DFT results

Fe3NiB2 (space group Fmm2)
functional: PET-OMat-S (machine-learned potential)
cell volume per atom: 9.0 Å^3/atom

Sn2ZrHfS8 (space group Pm)
functional: rev-vdW-DF2
cell volume per atom: 22.8 Å^3/atom

Al2GaPSb2 (space group P3m1)
functional: DFT-PBE
cell volume per atom: 26.8 Å^3/atom

RuNiGe2 (space group Pmn21)
functional: DFT-PBEsol
cell volume per atom: 13.9 Å^3/atom